Computed values

InCrF4 [P4/mmm]
functional: r²SCAN
splitting between the top two valence bands at the VBM: 0.31 eV
smallest splitting between the lowest and next conduction bands near the conduction band minimum: 0.75 eV
minimum energy spacing between the highest and second-highest valence bands near the band edge: 0.01 eV

Ba2CrSe2Br2 [I4/mmm]
functional: r2SCAN+rVV10
splitting between the top two valence bands at the VBM: 0.18 eV
smallest splitting between the lowest and next conduction bands near the conduction band minimum: 0.98 eV
minimum energy spacing between the highest and second-highest valence bands near the band edge: 0.00 eV

Sr2Cu2CoO2Se2 [I4/mmm]
functional: r²SCAN
splitting between the top two valence bands at the VBM: 0.01 eV
smallest splitting between the lowest and next conduction bands near the conduction band minimum: 0.42 eV
minimum energy spacing between the highest and second-highest valence bands near the band edge: 0.00 eV

Nb2O3Br4 [C2]
functional: r2SCAN+rVV10
splitting between the top two valence bands at the VBM: 0.07 eV
smallest splitting between the lowest and next conduction bands near the conduction band minimum: 0.15 eV
minimum energy spacing between the highest and second-highest valence bands near the band edge: 0.04 eV
minimum in-plane me*: 4.57 m_e
in-plane electron effective mass anisotropy ratio (max/min): 3.9

ordered Cd0.75Zn0.25GeO3 [I41/a]
functional: r²SCAN
splitting between the top two valence bands at the VBM: 0.01 eV
smallest splitting between the lowest and next conduction bands near the conduction band minimum: 2.67 eV
minimum energy spacing between the highest and second-highest valence bands near the band edge: 0.00 eV
energy separation between the CBM and the opposite-spin conduction band edge: 0.00 eV
magnitude of the exchange splitting of the valence band edge: 0.00 eV

KCaICl2 [Cmcm]
functional: r2SCAN+rVV10
splitting between the top two valence bands at the VBM: 0.11 eV
smallest splitting between the lowest and next conduction bands near the conduction band minimum: 0.03 eV
minimum energy spacing between the highest and second-highest valence bands near the band edge: 0.00 eV
energy separation between the CBM and the opposite-spin conduction band edge: 0.00 eV
magnitude of the exchange splitting of the valence band edge: 0.00 eV
larger of the average electron and hole effective masses: 1.05 m_e

NbS2ICl [Cm]
functional: r2SCAN+rVV10
splitting between the top two valence bands at the VBM: 0.97 eV
smallest splitting between the lowest and next conduction bands near the conduction band minimum: 0.15 eV
minimum energy spacing between the highest and second-highest valence bands near the band edge: 0.88 eV
average in-plane mh*: 0.39 m_e

BiCdO2I [I4mm]
functional: r²SCAN
splitting between the top two valence bands at the VBM: 0.53 eV
smallest splitting between the lowest and next conduction bands near the conduction band minimum: 1.83 eV
minimum energy spacing between the highest and second-highest valence bands near the band edge: 0.24 eV

KAuTe2 [P4/mbm]
functional: r2SCAN+rVV10
splitting between the top two valence bands at the VBM: 0.18 eV
smallest splitting between the lowest and next conduction bands near the conduction band minimum: 0.00 eV
minimum energy spacing between the highest and second-highest valence bands near the band edge: 0.12 eV
larger of the average electron and hole effective masses: 1.10 m_e
electron–hole directional contrast: 100.0

K5Te3 [I4/m]
functional: r2SCAN+rVV10
splitting between the top two valence bands at the VBM: 0.21 eV
smallest splitting between the lowest and next conduction bands near the conduction band minimum: 3.37 eV
minimum energy spacing between the highest and second-highest valence bands near the band edge: 0.00 eV
larger of the average electron and hole effective masses: 4.28 m_e
electron–hole directional contrast: 4.7

Rb2AgBr3 [Pnma]
functional: r2SCAN+rVV10
splitting between the top two valence bands at the VBM: 0.04 eV
smallest splitting between the lowest and next conduction bands near the conduction band minimum: 0.36 eV
minimum energy spacing between the highest and second-highest valence bands near the band edge: 0.00 eV
energy separation between the CBM and the opposite-spin conduction band edge: 0.00 eV
magnitude of the exchange splitting of the valence band edge: 0.00 eV
larger of the average electron and hole effective masses: 8.32 m_e

Mg2In2S5 [P-3m1]
functional: r²SCAN
splitting between the top two valence bands at the VBM: 0.00 eV
smallest splitting between the lowest and next conduction bands near the conduction band minimum: 0.73 eV
minimum energy spacing between the highest and second-highest valence bands near the band edge: 0.00 eV
mean intralayer effective mass of holes with the r²SCAN functional: 1.70 m_e

Li5CdO3 [P21/m]
functional: a calculation of effective masses (r2SCAN on HSE06's structure, without spin-orbit coupling)
splitting between the top two valence bands at the VBM: 0.70 eV
smallest splitting between the lowest and next conduction bands near the conduction band minimum: 0.89 eV
minimum energy spacing between the highest and second-highest valence bands near the band edge: 0.35 eV
energy separation between the CBM and the opposite-spin conduction band edge: 0.00 eV
magnitude of the exchange splitting of the valence band edge: 0.00 eV
direction-averaged effective mass of electrons or holes, whichever is heavier (r2SCAN): 1.02 m_e

AgNO3·H2O [C2]
functional: r²SCAN
splitting between the top two valence bands at the VBM: 0.03 eV
minimum energy spacing between the highest and second-highest valence bands near the band edge: 0.02 eV
average in-plane mh*: 2.08 m_e

Rb9Tl7V8O28 [P3m1]
functional: r²SCAN
splitting between the top two valence bands at the VBM: 0.64 eV
smallest splitting between the lowest and next conduction bands near the conduction band minimum: 0.00 eV
minimum energy spacing between the highest and second-highest valence bands near the band edge: 0.48 eV
energy separation between the CBM and the opposite-spin conduction band edge: 0.00 eV
magnitude of the exchange splitting of the valence band edge: 0.00 eV

PbY4Ge3O14 [R-3m]
functional: r²SCAN
splitting between the top two valence bands at the VBM: 0.34 eV
smallest splitting between the lowest and next conduction bands near the conduction band minimum: 1.80 eV
minimum energy spacing between the highest and second-highest valence bands near the band edge: 0.00 eV
energy separation between the CBM and the opposite-spin conduction band edge: 0.00 eV
magnitude of the exchange splitting of the valence band edge: 0.00 eV

NaLaTiO4 [P4/nmm]
functional: a calculation of effective masses (r2SCAN on HSE06's structure, without spin-orbit coupling)
splitting between the top two valence bands at the VBM: 0.49 eV
smallest splitting between the lowest and next conduction bands near the conduction band minimum: 0.00 eV
minimum energy spacing between the highest and second-highest valence bands near the band edge: 0.00 eV

lithium zinc nitride (LiZnN) [F-43m]
functional: r²SCAN
splitting between the top two valence bands at the VBM: 0.00 eV
minimum energy spacing between the highest and second-highest valence bands near the band edge: 0.00 eV
energy separation between the CBM and the opposite-spin conduction band edge: 0.00 eV
magnitude of the exchange splitting of the valence band edge: 0.00 eV
larger of the average electron and hole effective masses: 0.87 m_e

α-TiNBr [Pmmn]
functional: a calculation of effective masses (r2SCAN on HSE06+D3's structure, without spin-orbit coupling)
splitting between the top two valence bands at the VBM: 0.20 eV
smallest splitting between the lowest and next conduction bands near the conduction band minimum: 1.29 eV
minimum energy spacing between the highest and second-highest valence bands near the band edge: 0.14 eV

La2ZnO4 [I4/mmm]
functional: r²SCAN
splitting between the top two valence bands at the VBM: 2.20 eV
smallest splitting between the lowest and next conduction bands near the conduction band minimum: 1.17 eV
minimum energy spacing between the highest and second-highest valence bands near the band edge: 1.81 eV

BaPtV2O8 [C2/m]
functional: r²SCAN
splitting between the top two valence bands at the VBM: 0.48 eV
smallest splitting between the lowest and next conduction bands near the conduction band minimum: 0.22 eV
minimum energy spacing between the highest and second-highest valence bands near the band edge: 0.33 eV

caesium chromium triiodide (CsCrI3) [C2/c]
functional: r2SCAN+rVV10
splitting between the top two valence bands at the VBM: 1.17 eV
smallest splitting between the lowest and next conduction bands near the conduction band minimum: 1.89 eV
minimum energy spacing between the highest and second-highest valence bands near the band edge: 0.96 eV

Mg3Ga4Se4S5 [P-3m1]
functional: r2SCAN+rVV10
splitting between the top two valence bands at the VBM: 0.00 eV
smallest splitting between the lowest and next conduction bands near the conduction band minimum: 0.08 eV
minimum energy spacing between the highest and second-highest valence bands near the band edge: 0.00 eV
average in-plane me*: 0.15 m_e

Zn2P2Se6 [P-31c]
functional: r2SCAN+rVV10
splitting between the top two valence bands at the VBM: 0.00 eV
smallest splitting between the lowest and next conduction bands near the conduction band minimum: 0.32 eV
minimum energy spacing between the highest and second-highest valence bands near the band edge: 0.00 eV
energy separation between the CBM and the opposite-spin conduction band edge: 0.00 eV
magnitude of the exchange splitting of the valence band edge: 0.00 eV
average in-plane mh*: 0.47 m_e

InHfS4Cl [Pmmn]
functional: r2SCAN+rVV10
splitting between the top two valence bands at the VBM: 0.27 eV
smallest splitting between the lowest and next conduction bands near the conduction band minimum: 0.36 eV
minimum energy spacing between the highest and second-highest valence bands near the band edge: 0.08 eV
average in-plane me*: 0.43 m_e

α-ZrNCl [Pmmn]
functional: r2SCAN+rVV10
splitting between the top two valence bands at the VBM: 0.97 eV
smallest splitting between the lowest and next conduction bands near the conduction band minimum: 1.05 eV
minimum energy spacing between the highest and second-highest valence bands near the band edge: 0.93 eV
average in-plane mh*: 0.51 m_e

CaMn5As4 [P-3m1]
functional: r²SCAN
splitting between the top two valence bands at the VBM: 0.00 eV
smallest splitting between the lowest and next conduction bands near the conduction band minimum: 0.00 eV
minimum energy spacing between the highest and second-highest valence bands near the band edge: 0.00 eV

KSn2I5 [I4/mcm]
functional: r2SCAN+rVV10
splitting between the top two valence bands at the VBM: 0.22 eV
smallest splitting between the lowest and next conduction bands near the conduction band minimum: 0.62 eV
minimum energy spacing between the highest and second-highest valence bands near the band edge: 0.00 eV
larger of the average electron and hole effective masses: 1.65 m_e
electron–hole directional contrast: 5.6

La2MnCrO6 [C2/m]
functional: r²SCAN
splitting between the top two valence bands at the VBM: 0.69 eV
smallest splitting between the lowest and next conduction bands near the conduction band minimum: 0.89 eV
minimum energy spacing between the highest and second-highest valence bands near the band edge: 0.49 eV

InGa2BO6 [Pnma]
functional: r²SCAN
splitting between the top two valence bands at the VBM: 0.00 eV
smallest splitting between the lowest and next conduction bands near the conduction band minimum: 1.94 eV
minimum energy spacing between the highest and second-highest valence bands near the band edge: 0.00 eV
energy separation between the CBM and the opposite-spin conduction band edge: 0.00 eV
magnitude of the exchange splitting of the valence band edge: 0.00 eV

BeGeO3 [C2/m]
functional: r²SCAN
splitting between the top two valence bands at the VBM: 1.21 eV
smallest splitting between the lowest and next conduction bands near the conduction band minimum: 1.73 eV
minimum energy spacing between the highest and second-highest valence bands near the band edge: 0.87 eV
energy separation between the CBM and the opposite-spin conduction band edge: 0.00 eV
magnitude of the exchange splitting of the valence band edge: 0.00 eV

Ruddlesden-Popper distrontium titanate [I4/mmm]
functional: r2SCAN+rVV10
splitting between the top two valence bands at the VBM: 0.22 eV
smallest splitting between the lowest and next conduction bands near the conduction band minimum: 0.75 eV
minimum energy spacing between the highest and second-highest valence bands near the band edge: 0.12 eV